Calculations on a bilayer of HfSSe (Se-Hf-S from the bottom) on ZrS2 sliding from AbC AbC to AbC BcA stacking (sites lettered from the bottom, anions in capitals, strained to a common lattice) with optB86b-vdW (remark: not checked against measurements; sensitive to the choice of valence shells) yield an interlayer binding energy (in AbC AbC stacking) of 22.47 meV/Å², a sliding barrier (out of AbC AbC stacking) of 31.74 meV per unit cell, a sliding barrier per area (out of AbC AbC stacking) of 2.733 meV/Å², a sliding barrier (out of AbC BcA stacking) of 2.90 meV per unit cell and a peak interlayer shear stress (out of AbC AbC stacking) of 504 MPa.
Calculations on a Zn atom (bonded to 4 O at 1.90 to 2.02 Å) in In-Ga-Zn oxide (amorphous, 1:2:1 metal atomic ratio) (quenched, defect-free, sample ID 5) with HSE06 on r²SCAN geometries (remark: such values missed their lab check; a learned potential made the glass) yield a quadrupole coupling C_Q of ⁶⁷Zn of 17.3 MHz.
Calculations on the reactant-side complex along the gas-phase abstraction path from BBr₃ + GeH₃ to BBr₂ + GeH₃Br (calculated as a doublet) with ωB97M-V//ωB97X-D3(BJ) (remark: not checked against measurements) yield an enthalpy at 298 K relative to the separated reactants of -29.9 kJ/mol.
Calculations on the aqueous cleavage of the Si-O bond of Si(OH)3-OSi(OH)3 (a cluster model of SiO2) by HF (1 further explicit water, etchant at 1 mol/L, associative path) with r²SCAN-D4/SMD//B3LYP-D4 (remark: this method missed its lab check; in ωB97M-V/SMD it lies below a neighboring minimum, so is no barrier from that side) yield a Gibbs energy of the fourth transition state relative to the separated reactants (Si-O breaks, 25 °C) of 30.5 kJ/mol.